Calculated properties

We ran HSE on Fr2BiP2 in Fmmm and found that its ρ_calc is 5.391 g/cc, its average nearest-neighbor distance is 2.942 angstrom, its cell length a is 10.36 angstrom, its unit-cell parameter b is 10.80 angstrom, its lattice parameter c is 15.78 angstrom and its average distance between Bi and its 2 nearest neighbours is 2.576 angstrom.

We ran r²SCAN on Ti6AgSn in P-6m2 and found that its formation energy is -0.12 eV per atom.

When Ni2In-type CaH2 in P63/mmc (started as Cmcm) is calculated with RPA@r2SCAN, the formation energy is -0.56 eV per atom. When CaH2 (orthorhombic, Pnma) is measured, the formation enthalpy is -188.7 kJ/mol (298 K).

We ran r²SCAN on TiIr7 in Fm-3m (remark: without LO-TO splitting) and found that its highest optical phonon frequency at Γ is 214 cm-1.

We ran HSE on ScGe in Cmcm (+1.6% biaxial strain in the (001) plane) and found that its mean atomic volume is 19.5 Å3/atom.

When SrAg5 in P6/mmm (+3% biaxial strain in the (11-20) plane) is calculated with GGA-PBEsol, the lowest zone-center optical phonon frequency (negative if imaginary) is 42.95 cm-1.

When Rb2HgSe2 in I4/mmm (in the K2HgSe2 lattice) is calculated with evGW@r2SCAN, the calculated minimum direct energy gap is 3.959 eV.

When Ag2LaInSi in I4mm is calculated with GGA-PBEsol, the mean atomic volume is 21.4 Å3/atom.

We ran r²SCAN on VRhZn in P4/nmm and found that its electronic density of states near the Fermi level (within about 0.4 eV) is 0.621 states/eV per atom.

We ran GGA-PBEsol on ordered CdSe0.6Te0.4 in R3m (uniaxially strained by +1.5% along [0001]) and found that its lowest zone-center optical phonon frequency (negative if imaginary) is 21.19 cm-1.

When PdAl4Si in P4/mmm is calculated with PET-OMat-S (machine-learned potential), the K0 is 91 GPa.

When BaSrMgAs2 in Cmc21 is calculated with HSE, the calculated minimum direct energy gap is 1.745 eV.